Computed values

Formula, Space group, Theory, Remark, Enthalpy of formation [eV atom⁻¹]
barium aluminum tantalum oxide (Ba2AlTaO6), "Fm-3m, #225", DFT-r2SCAN, -, -3.30
scandium aluminum indium nitride (Sc3Al2InN6), "C2/m, #12", DFT-r2SCAN, doubtful: it includes the strain energy of another functional's geometry, -1.41
intermetallic MnFeCoNi9, "P4mm, #99", PET-OMat-S (machine-learned potential), -, -0.07
intermetallic AgGa2, "P4/mmm, #123", DFT-PBEsol, -, -0.01
ordered Mg0.2Zn0.8O, "I-4, #82", DFT-PBEsol, -, -1.73
SiZrTa2O8, "P-4m2, #115", DFT-PBE, -, -2.46
platinum scandium tin oxide (PtSc2SnO6), "P-6m2, #187", DFT-PBEsol, -, -2.07
CuIn2, C2/m, DFT-PBE, doubtful: it includes the strain energy of another functional's geometry, 0.13
manganese nickel chromium oxide (Mn7NiCr4O16), "C222, #21", PBE+U, -, -2.10
intermetallic MnFePt, "Fmm2, #42", MACE-MPA-0 (machine-learned potential), -, -0.11
WSeTe, "P-6m2, #187", DFT (LDA), doubtful: it includes the strain energy of another functional's geometry, -0.33
Mn2Ni4MgSi, R-3m, optB88-vdW, doubtful: it includes the strain energy of another functional's geometry, -0.21
ordered Ge0.5Sn0.5Se0.5Te0.5, "P-6m2, #187", r2SCAN+rVV10, -, -0.13
ordered Ba0.5Ca0.5TaO3, "I-42m, #121", MACE-MPA-0 (machine-learned potential), -, -2.95
indium gallium aluminum antimonide (InGaAlSb3), "P3m1, #156", DFT-r2SCAN, -, -0.22
Ba2TiPbO6, Amm2, DFT-PBEsol, -, -2.51
Rb2TaNbO6, Pmm2, DFT-r2SCAN, -, -2.80
GaAlP2, R3m, DFT-PBEsol, -, -0.30
Zn4TeO7, "F-43m, #216", DFT-PBEsol, doubtful: it includes the strain energy of another functional's geometry, -1.26
ordered Hf0.6Zr0.4N, "R-3m, #166", DFT (LDA), doubtful: it includes the strain energy of another functional's geometry, -2.41
ordered Hf0.25Zr0.75Se2, "Cmmm, #65", DFT-PBEsol, -, -1.03
Bi2Sb2P3I3, Cm, DFT (LDA), doubtful: it includes the strain energy of another functional's geometry, 0.01
Cd2AsCl, R3m, optB88-vdW, -, -0.46
MgGeSSe, R3m, DFT-PBEsol, -, -0.82
aluminum tantalum oxide (AlTaO4), "P-6m2, #187", DFT-PBEsol, doubtful: it includes the strain energy of another functional's geometry, -2.11
CrWP2I2, "P-6m2, #187", DFT-PBE, doubtful: it includes the strain energy of another functional's geometry, 0.40
InSbSe4, "Cmmm, #65", DFT-PBEsol, -, -0.04
ordered Sc0.5In0.5N, "R-3m, #166", DFT-PBEsol, doubtful: it includes the strain energy of another functional's geometry, -0.92
BiTaS2Se2, P3m1, DFT-r2SCAN, doubtful: it includes the strain energy of another functional's geometry, -0.41
scandium copper cobalt sulfide (ScCuCo2S4), "P4/mmm, #123", DFT-PBEsol, doubtful: it includes the strain energy of another functional's geometry, -0.53
antiperovskite GaMn3C, -, DFT-PBEsol, doubtful: it includes the strain energy of another functional's geometry, -0.15
Bi2SnS2Te2, "I-4m2, #119", DFT-PBE, -, -0.13